Calculations on tin-119 Mössbauer spectra of SnRh₆Cr₅ (Immm, #71) with DFT (r2SCAN) yield a δ(Sn) relative to CaSnO₃ or SnO₂ of 1.46 mm/s, a QS(Sn) of -0.23 mm/s, an EFG tensor eigenvalue Vzz for Sn of 2.57 ×10²¹ V/m² and a quadrupole asymmetry parameter for tin of 0.60. Calculations on Al₄CuPd₂ (P4/mmm, #123) with DFT (r2SCAN) yield a modulus of rigidity of 52.8 GPa, an elastic modulus of 141 GPa, a Poisson's ratio (μ) of 0.33, a density of 6.03 g cm⁻³, a bulk modulus B of 138 GPa and a universal elastic anisotropy index of 1.3. Calculations on Eu₂BN₂I (P2₁/m, #11) with r2SCAN shifted to the HSE06 gap yield a theoretical absorption onset energy minus bandgap of 0.43 eV, a threshold energy for direct absorption of 10 per micrometer of 2.50 eV, a direct-transition absorption coefficient α(589 nm) of 0.35 per μm and an ideal PCE at 0.5 μm absorber thickness (direct transitions only) of 15.3 %. Calculations on Ir₄Sr₂SbAs₃ (P-4m2, #115) with DFT (r2SCAN) yield an occupation n_5d per Ir atom of 8.1, a DOS-weighted average of E − EF over occupied Ir 5d states of -3.10 eV, an occupation n_5s per Sb atom of 1.6, a DOS-weighted average of E − EF over occupied Sb 5s states of -10.44 eV, an occupation n_5p per Sb atom of 3.3 and a DOS-weighted average of E − EF over occupied Sb 5p states of -4.48 eV. With DFT (r2SCAN), we obtain for Al₉Ni₂Ca (P6/mmm, #191) a Ni quadrupolar coupling constant CQ (absolute value) of 8.40 MHz and a highest NQR transition frequency for Ni of 4.20 MHz. With DFT (r2SCAN), we obtain for AlTa₃B₄ (Pmmm, #47) a density of states at the Fermi energy including spin-orbit interaction of 0.43 per eV per atom and a binding energy per atom relative to free atoms (SOC included) of 7.00 eV per atom. Calculations on RuPdBaO₆ (P312, #149) with DFT (r2SCAN) yield a Curie point of 90 K, a T_MFA of 114 K, a Curie-Weiss temperature θCW of 114 K and a magnon band width of 46 meV. Calculations on RbBi(SeO4)2 (P-3) with DFT (r2SCAN) yield an elastic modulus c15 of -2.0 GPa. Calculations on IrNiWV (Pmmm, #47) with DFT (r2SCAN) yield an absorption cross section per unit volume of a small sphere in water from 400 to 700 nm of 8.4 μm²/μm³ and an absorption cross section per unit volume of a small sphere in water from 700 to 1350 nm of 3.4 μm²/μm³. With DFT (r2SCAN), we obtain for Rh₂RuZrB (P4/mmm, #123) a shortest Rh–B bond length of 2.04 Å, a shortest Ru–B bond length of 2.07 Å and a shortest Zr–Ru bond length of 2.89 Å. With r2SCAN+U, we obtain for CaMnF4 (C2/c) an effective valence band density of states (300 K) of 4.4e+20 cm^-3, a valence-band separation Ev1 − Ev2 within the VBM spin channel of 0.04 eV and an absolute VBM↑–VBM↓ separation of 2.66 eV. With DFT (r2SCAN), we obtain for Zn₂Cu₃La (Cmcm, #63) a spectral width of the hyperbolic regime of 0.00 eV and an average imaginary part of the interband relative permittivity (800–2500 nm) of 53. Calculations on Ga₄PdIr₃Sr₂ (P-4m2, #115) with DFT (r2SCAN) yield a density of states at the Fermi energy including spin-orbit interaction of 0.41 per eV per atom. With DFT (r2SCAN), we obtain for Fe₂Sc₇Se₂ (Imm2, #44) a worst-axis resistivity scaling figure of merit ρ0 × λ of 268 ×10⁻¹⁶ Ω m². With DFT (r2SCAN), we obtain for Pr2Co6Al19 (C2/m) an occupation n_5d per Pr atom of 2.7, a DOS-weighted average of E − EF over occupied Pr 5d states of -2.63 eV, an occupation n_3d per Co atom of 8.1, a DOS-weighted average of E − EF over occupied Co 3d states of -2.03 eV, an occupation n_3p per Al atom of 2.1 and a DOS-weighted average of E − EF over occupied Al 3p states of -3.87 eV. Calculations on GaIr₂Sr₂Si (P4mm, #99) with DFT (r2SCAN) yield a Re(ε) at 633 nm of -0.55 and an Im(ε) at 633 nm of 12. Calculations on La6ZnAl5 (Cmmm) with DFT (r2SCAN) yield a mean atomic volume of 27.6 Å³ per atom. Calculations on La₄AsS₃ (I4/mmm, #139) with r2SCAN+rVV10 yield an average QTAIM charge of La of 1.60 e, an average QTAIM charge of As of -1.81 e and an average QTAIM charge of S of -1.54 e. With DFT (r2SCAN), we obtain for AlMo₅ (C2/m, #12) a position of the reflectivity dip of 410 nm and a reflectivity at the bottom of the spectral dip of 56 %. Calculations on B2 YCd (Pm-3m) with DFT (r2SCAN) yield an interband imaginary permittivity ε″ at 3 eV of 12 and an interband imaginary permittivity ε″ at 5 eV of 4.7. Calculations on CoTl₃Br₅ (I4/mcm, #140) with r2SCAN+U+rVV10 shifted to the HSE06 gap yield a static index of refraction (electronic only) of 2.15, an optical permittivity ε_opt of 4.64, a refractive index at a wavelength of 589 nm of 2.25, a Δn (long-wavelength limit) of 0.039, a birefringence Δn at 589 nm of 0.047 and an Abbe value of 17. With DFT (r2SCAN), we obtain for TaZrB₄ (P6/mmm, #191) an elastic modulus c11 of 600 GPa, an elastic modulus c12 of 99.8 GPa, an elastic modulus c13 of 163 GPa, an elastic modulus c33 of 454 GPa and an elastic modulus c44 of 255 GPa. Calculations on Ga₄AgY₅ (P4/mmm, #123) with DFT (r2SCAN) yield an average QTAIM charge of Y of 1.48 e, an average QTAIM charge of Ag of -1.46 e and an average QTAIM charge of Ga of -1.48 e. With r2SCAN+rVV10, we obtain for C₈H₄KNO₂ (P2₁/c, #14) an electron effective mass m* of 6.30 m_e.